First-principles data

Compound; Space group; Theory; L* value; CIELAB red-green coordinate a*; CIELAB b*; CIELAB chroma
Ir1 Mg2; I4/mcm; r²SCAN; 71; 3; 6; 6
Pd1 Sr2 Zn3; Fmmm; r²SCAN; 85; -2; 2; 3
Ca2 In1 Ni4 Sb3; P-4m2; r²SCAN; 73; 2; 17; 17
Ru2AuZn9; P4/mmm; r²SCAN; 80; 1; 6; 6
Ag4 Al3 Ca2 Zn1; P-4m2; r²SCAN; 90; 0.00; 5; 5
Ni1 Pd1 Sc2; P4/mmm; r²SCAN; 69; 1; 8; 8
Co1 Cr1 Ni2; I-4m2; r²SCAN; 84; 0.00; 0.00; 0.00
Ba1 Pd2 Zn2; I4/mmm; r²SCAN; 80; -4; 6; 7
Cu1 Ni2 W1; P4/mmm; r²SCAN; 82; 3; 7; 7
Ge1 Ti1 Tm1; P4/nmm; r²SCAN; 74; 1; -5; 5
Ag3ZrTe4; P-43m; r2SCAN+rVV10; 58; -4; -12; 13
Cu1 Rh1 Zn3; Cmcm; r²SCAN; 78; 3; 9; 9
Ag5 Li6 Zn1; C2/m; r²SCAN; 93; 1; 2; 2
Ge1 Rh6 Ti1; P4/mmm; r²SCAN; 86; 0.00; -1; 1
Zr2O; P312; r²SCAN; 77; 0.00; 2; 2
BaPdCuSb2; P4/nmm; r²SCAN; 63; 3; -9; 9
In5 Pd1 Pt1 Sr1; Imm2; r²SCAN; 85; 0.00; 6; 6
As1 Bi2 La4 Se1; P2/m; r2SCAN+rVV10; 65; -2; -3; 4
ordered Ba0.75Sr0.25Pd2; R3m; r²SCAN; 77; -3; 8; 9
Pd1 Pt3 Sc4; P4/mmm; r²SCAN; 76; -5; 40; 40
Ni2RhSn4; R-3m; r²SCAN; 78; 0.00; -2; 2
La2Ni3RuGe4; P-4m2; r²SCAN; 77; -1; 8; 8
TiTaV4; F-43m; r²SCAN; 85; -4; 4; 6
Ir4 Nb5 Ru1; P4/mmm; r²SCAN; 81; -3; -4; 5
Sr2AgSn; P4/mmm; r²SCAN; 75; 2; 0.00; 2
Bi4 Cu1 Te7; P-3m1; r2SCAN+rVV10; 84; 0.00; -4; 4
K1 La4 Te5; Immm; r2SCAN+rVV10; 46; 6; -10; 12
In1 N1 Sn1 Sr2; P21/m; r2SCAN+rVV10; 72; -2; -3; 3
Ag5 Al5 Ba1 La1; Pmmm; r²SCAN; 81; 0.00; 3; 3
Nb1 Pd1 Ti2; P4/mmm; r²SCAN; 82; -1; 10; 10
Mg1 Ni3 Si2; P6/mmm; r²SCAN; 81; -1; 11; 11
Ta1 V4 W5; P4/mmm; r²SCAN; 79; 1; 1; 1